Computed values

Calculations on an O vacancy with added H near the Al₂O₃/In-terminated InP(001) interface (0.1 Å into the amorphous Al2O3 from interface 1, the upper cation-terminated (001) face of InP against Al2O3) with DFT-r2SCAN (remark: one site in one model; the passivant doesn't stay bonded at the defect; this method missed its lab check) yield a O-H bond length (charge state +3) of 0.974 Å, a harmonic O-H stretch wavenumber (charge state +3) of 3593 cm-1, an anharmonic O-H stretch wavenumber (charge state +3) of 3381 cm-1, a harmonic O-D stretch wavenumber (charge state +3) of 2615 cm-1 and an anharmonic O-D stretch wavenumber (charge state +3) of 2504 cm-1. With DFT-r2SCAN, we obtain for B diffusion along the (11-21)[1-100] symmetric tilt grain boundary in hcp Ru (remark: this method missed its lab check) an activation energy including any defect formation (along [1-100]) of 1.13 eV, an activation energy including any defect formation (along [11-2-6]) of 1.32 eV, an activation energy in the easiest direction minus the bulk's of -0.63 eV and an activation energy in the easiest direction minus the bulk's, plus the segregation energy of -0.98 eV. Calculations on the band of the rock of CH3 bonded to Si (mixed with the bend of NH bonded to two Si; the 3rd highest in wavenumber of 3 such; one mode per cell) at the reacting site after the step N-H* + SiMe3Cl → N-SiMe3* + HCl on β-Si₃N₄(0001) with 6.0 NH₂/nm² and 6.0 NH/nm² (A_cell = 1.5 nm²) with r2SCAN+rVV10 (remark: the product may have lower forms; less sure, as it couples to atoms that were held) yield a share of the named motion in the band of 77 %. With r2SCAN on HSE06 geometries, we obtain for C on Si's site next to In on Si's site in diamond cubic Si (Fd-3m) (charge 0, spin 1/2, about Cs symmetry, nucleus: In with 1 C at 2.31 Å and 3 Si at 2.56 to 2.61 Å, part of the defect, 2.61 Å from the atom with the most spin) (remark: the cell is far too small for this state) a net spin on the atom (in its Voronoi cell) of 0.045 electrons. Calculations on Co diffusion along the coherent interface of Cu(111) with two sheets of h-BN (1:1 surface unit cells, twist angle 0°, in-plane strain in BN of 0.7% and 0.7%) with rev-vdW-DF2 (remark: the same calculation in r2SCAN missed its lab check; an idealized interface) yield a segregation energy from its most stable site in bulk Cu (negative if bound) of 0.04 eV. With DFT-r2SCAN, we obtain for an O atom (bonded to 1 In and 3 Zn; to 2 In and 2 Zn without the defect; 2.80 Å from the defect) at an O vacancy holding one H (charge -1; as H on metal; the missing O was bonded to 2 In and 1 Zn; nearest metals In at 1.7 Å, Zn at 1.8 Å, In at 2.6 Å, Zn at 2.8 Å and In at 3.0 Å) in amorphous InZnO_x (In/Zn = 1/5) (remark: such values missed their lab check; a learned potential made the glass; it may ionize in a larger cell; metals trap two of the electrons, and in HSE06 such forms are almost never as stable as charge +1) a quadrupole coupling C_Q of ¹⁷O of 2.24 MHz and a field-gradient asymmetry η of 0.47. Calculations on borosilicate glass B-O scission by H₂F₃⁻ (aqueous, cluster model BF₂-OSi(OH)₃) (3 added explicit waters, c(etchant) = 1 mol/L, along the associative path) with B3LYP-D4/C-PCM (remark: this method missed its lab check) yield a Gibbs energy rise at 25 °C (between the two points that set ωB97M-V's barrier) of 81.2 kJ/mol. With r2SCAN ΔSCF, we obtain for the Ga-Mg pair (Ga_Al–Mg_Al) in α-aluminum(III) oxide (R3̄c, No. 167) (charge -1, atom: O with 2 Al at 1.80 to 1.88 Å, 1 Mg at 1.95 Å and 1 Ga at 2.00 Å, 1.9 Å from the defect) (remark: such values missed their lab check) a core-level O 1s binding-energy shift (relative to the perfect crystal) of -1.00 eV, an initial-state part of the O 1s shift (relative to the perfect crystal) of -0.93 eV and a final-state (screening) part of the O 1s shift (relative to the perfect crystal) of -0.07 eV. Calculations on Ir incorporated on the Al sublattice in gallium aluminum arsenide Ga₇AlAs₈ (F4̄3m, No. 216) (ordered phase of the alloy) with DD-RSH-CAM (remark: a charge may not be stable) yield a highest stable charge of 2 e and a lowest stable charge of -2 e. With r2SCAN+rVV10, we obtain for the reaction SiH2Cl* → SiH2* + Cl* (decomposition of an adsorbed fragment; the group's Cl moves to a surface Ge atom that is three or more bonds from its site, and its Si atom bonds to a surface Ge atom that is two bonds from its site) at the two atoms of one dimer (Ge-SiH2Cl and Ge-Cl) on otherwise clean germanium (001)-(2×1) surface (lateral cell area of 2.56 nm²) (remark: not checked against measurements; the reference surface relaxed to a lower form) a reaction energy (to the product, at the best site found) of 0.02 eV. Calculations on the band of the antisymmetric deformation of CH3 bonded to N (8 modes per cell) at the reacting site after the step Hf-O-H* + SiH(NMe2)3 → Hf-O-SiH(NMe2)2* + HNMe2 (earlier: HfCl4 binds at O-H and loses Cl as HCl, then H2O replaces the grafted group's Cl with OH, releasing HCl (three times)) on hydroxylated α-cristobalite SiO₂(101) (single silanols, 4.9 OH/nm²) (A_cell = 1.6 nm²) with rev-vdW-DF2 (remark: not checked against measurements; the product may have lower forms) yield an infrared intensity (per cell, field normal to the surface) of 18 km/mol. Calculations on the band of the Ga-O stretch of OH bonded to Ga (one mode per cell) at the reacting site before the step O-SiH2(NHtBu)* + H2O → O-SiH2(OH)* + tBuNH2 (earlier: SiH2(NHtBu)2 binds at O-H and loses NHtBu as tBuNH2) on amorphous InGaZnO₄ with 6.9 OH/nm² (A_cell = 1.2 nm²) with rev-vdW-DF2 (remark: not checked against measurements; one small patch, and a learned potential made the glass) yield an infrared intensity (per cell, field normal to the surface) of 6.7 km/mol. Calculations on the reaction Rh(CO)2* → Rh(CO)* + CO* on Al/Rh-terminated RhAl(110) precovered with 5.9 Al(CH3) per nm² (1.01 nm² cell) with optB88-vdW//rev-vdW-DF2 (remark: the same calculation in rev-vdW-DF2 missed its lab check on clean surfaces' barriers; the layer rearranges into a higher form than its reference, and a lower one may exist; the saddle has no imaginary mode on a rigid slab) yield a reverse activation barrier from the separately adsorbed products of 1.19 eV. Calculations on Li on Ga's site next to O on N's site in wurtzite GaN (P63mc) (net spin 2 μB at charge +1 and 1 μB at charge 0) with HISS (remark: such values missed their lab check) yield a vertical emission energy if radiative (electron capture at charge +1) of 2.55 eV and a vertical photoionization energy (hole release from charge +1) of 1.51 eV. With DFT-HSE06, we obtain for the C interstitial in gallium monoarsenide (minimum-energy configuration at every charge state) a lowest principal value of the elastic dipole (positive if it expands the crystal) (charge +1, Fermi level at the valence band top) of -2.5 eV, a middle principal value of the elastic dipole (positive if it expands the crystal) (charge +1, Fermi level at the valence band top) of 7.5 eV and a highest principal value of the elastic dipole (positive if it expands the crystal) (charge +1, Fermi level at the valence band top) of 15.2 eV. With B3LYP-D4/C-PCM with no outer waters, we obtain for aqueous [Cu(C2H2N3)(C2H3N3)(H2O)3]⁺ (square pyramidal, doublet, ligand bound by 2 ring N, protonated at ring N; ligand, in any protonation state: 1,2,4-triazole) a highest harmonic wavenumber of 3838 cm-1. Calculations on V migration by the vacancy mechanism in TiSi2 (Cmcm) (on Ti's site, paired with a vacancy of Ti, axes a < c < b, rich limits set by the pure elements or spontaneous vacancies, ignoring other compounds) with optB86b-vdW on r2SCAN geometries (remark: the same calculation in r2SCAN missed its lab check; an upper bound; diffusion in real samples may be far faster) yield an activation energy of diffusion with equilibrium vacancies (Ti-rich) of 7.38 eV and an activation energy of diffusion with equilibrium vacancies (Si-rich) of 5.69 eV. Calculations on Al incorporated on the Zr sublattice in monoclinic zirconium(IV) oxide (charge state -1, free-carrier scattering neglected, defect concentration 1 × 10²⁰ cm⁻³, T = 300 K, RTA) with HSE06 (partly with r2SCAN force constants) + T-matrix and Boltzmann transport (remark: the same calculation in r2SCAN missed its lab check on dopants that give free carriers; the defect's scattering is probably a little low; the host's anharmonic force constants fit less well than usual) yield a phonon mean free path (below which 50% of the heat is carried) of 25 nm. With RPBE//r2SCAN+rVV10, we obtain for the etch step *NH + HF(g) → F (on 1 Zr) + *NH-H (HF splitting its H-F bond; once the site has reacted with 1 HF) on bare ZrN(100) surface (A = 1.36 nm² per surface cell) (remark: not checked against measurements) an adsorption energy before reaction (negative if bound) of -0.77 eV and a reaction energy (from the separated reactants to the product) of -1.88 eV. With rev-vdW-DF2//r2SCAN+rVV10, we obtain for the reaction GeH4(g) + NH2* → NH(GeH3)* + H2(g) (exchange with a surface group; the two bonds swap partners) at a surface In atom on otherwise H-covered InN(0001) (H on three top atoms in four, a neighbouring In bears H, 1.30 nm² cell) (remark: not checked against measurements; the surface rearranged as it relaxed) an adsorption energy before reaction (negative if bound) of -0.44 eV, a reaction energy (from the separated reactants to the separated products) of 0.29 eV, a reaction energy (from the separated reactants to the adsorbed products, before desorption) of 0.27 eV and a desorption energy of the gaseous product of 0.01 eV. With rev-vdW-DF2, we obtain for an ordered monolayer of the carboxylic acid C3H6O2 (R-COOH → RCOO* + ½ H2, R = ethyl) on clean Ir(111) single-crystal surface (3.93 molecules/nm², 1 per cell) (remark: this kind of calculation missed its lab check; such changes were mostly too negative) a change in work function on coating of -2.03 eV. With RPBE//r2SCAN+rVV10, we obtain for the ligand transfer F* + TiCl4 → Cl* + TiFCl3, which hands Cl to a top Ca atom (originally bonded to 7 F) on CaF₂(111) slab (A = 1.52 nm² per surface cell) (remark: r2SCAN+rVV10 missed its lab check on barriers; a higher saddle may lie on the way; a more strongly bound state lies off this path) an overall barrier (largest rise from any state to a later one, desorption included) of 1.17 eV. Calculations on the reaction Si-H + H2 → Si-H + H2 of one molecule with one Si-H bond in amorphous Si₅₂N₅₆H₁₆ (a model of Si-rich SiN:H at 13 at.% H concentration) (attacked Si[1H, 1N, 2Si] on a typical 1.49 Å bond, leaving H[1Si]) with rev-vdW-DF2 on r2SCAN+rVV10 geometries (remark: barely checked against measurements; the glass is a bond-switching model; other bonds change too; probably about 0.2 eV too low, to judge by coupled cluster on molecules) yield a transition-state energy (relative to the free gas and the empty glass) of 2.56 eV and an activation barrier (from the molecule's lowest state beside the bond) of 2.10 eV. With optB88-vdW//rev-vdW-DF2, we obtain for HCOOH* → CHOH* + O* on Cp-precovered Rh(211) (1.7 Cp/nm²) (lateral cell area: 1.78 nm²) (remark: the same calculation in rev-vdW-DF2 missed its lab check on clean surfaces' barriers; the barrier may be too high, as the path starts above the reactants' lowest state; the search may have missed a lower arrangement of the layer; any barrier to entering the layer is left out) an energy of the transition state relative to the gas-phase reactant of 0.13 eV. Calculations on the ligand transfer F* + GaCl3 → Cl* + GaFCl2, which hands Cl to a top Ga atom (originally bonded to 3 F and 2 O) on fluorinated (010)-oriented beta-phase Ga₂O₃, fluorine areal density 11.6×10¹⁴ cm⁻² (A = 1.37 nm² per surface cell) with RPBE//r2SCAN+rVV10 (remark: not checked against measurements; the surface is metastable, as it has a lower form) yield an energy of the most strongly bound state found (relative to the separated reactants) of -0.51 eV. Calculations on wet-chemical scission of the organosilicate low-k model compound Si(OH)₂F–CH₃ at its Si–C bond by OH⁻ plus N(CH₃)₄⁺ in aqueous medium (microsolvated by 3 additional H2O, c(preassociated etchant) = 1 mol/L, associative path) with LC-ωPBE-D3(BJ)/SMD//B3LYP-D4 (remark: this method missed its lab check; the change with temperature is unreliable; B3LYP-D4 and ωB97M-V disagree, so the saddle may be misplaced) yield a log10 of the Eyring rate per bond in s⁻¹ (80 °C, 1 mol/L of preassociated etchant) of -7.6. Calculations on polar Pca2₁ ZrO₂ containing Mg on 6.25% of cation sites together with compensating O-site vacancies on 3.12% of O sites (Zr₃₀Mg₂O₆₂ SQS (one configuration), (001) film strained biaxially by 0%, collective polarization reversal, o-t-o path) with r2SCAN+rVV10 (remark: this method missed its lab check; the polar phase is strongly distorted; probably an upper bound; real films switch at far lower fields) yield an intrinsic coercive field from the path's steepest slope (forward) of 4.2 MV/cm and an intrinsic coercive field from the path's steepest slope (backward) of 5.0 MV/cm. Calculations on the reaction P (second layer) + Ge (top layer) → P (top layer) + Ge (second layer) (direct exchange between the top two layers; the two bonded atoms swap places directly, with no adatom or vacancy to help) on bare Ge(001)-2×1 surface (lateral cell area of 2.56 nm²) with r2SCAN+rVV10 (remark: not checked against measurements; the reference surface relaxed to a lower form) yield a reaction energy of -0.19 eV and a reaction energy (to the product, at the best site found) of -0.24 eV. Calculations on a free-standing (001) slab, 1.11 nm thick, of nickel monosilicide (Pnma, No. 62) (16-atomic-layer slab, Si-terminated on both sides, unrelaxed spacing of 0.59 Å to the subsurface Ni layer, ordered O adlayer of 5.9 atoms/nm² on the top surface) with PBEsol on rescaled r2SCAN geometries (remark: not checked against measurements) yield an adsorption energy per O atom (against ½ O2, negative if bound, without zero-point energy) of -2.99 eV. With RPBE, we obtain for platinum cobaltate (R3̄m, No. 166) (delafossite structure, in shear on (0001) along [01-10], other stresses relaxed) (remark: the same calculation in r2SCAN missed its lab check) an ideal shear strength (first peak of the true stress) of 26.0 GPa. With B3LYP-D4/C-PCM, we obtain for the third transition state in the aqueous cleavage of the Si-O bond of Si(OH)F2-OSi(OH)3 (a cluster model of SiO2) by HO2⁻ (keeping its O-O bond) (3 further explicit waters, etchant at 1 mol/L, associative path; at this point: 3 H transfers) a Si-O distance (bond to the leaving group) of 1.795 Å and a magnitude of the imaginary frequency of 598 cm-1. Calculations on the La-vacancy pair (La_Zr–Va_O) in zirconium(IV) silicate (I4₁/amd, No. 141) (charge +2, spin 1/2, about C1 symmetry, nucleus: Si with 4 O at 1.61 to 1.65 Å, 2.89 Å from the atom with the most spin) with r2SCAN on HSE06 geometries (remark: the defect's images may have set the spin's place; the isotropic part lacks core polarization) yield an isotropic ²⁹Si hyperfine coupling a of 12.7 MHz and an axial ²⁹Si hyperfine coupling b (A∥ = a + 2b) of -0.49 MHz.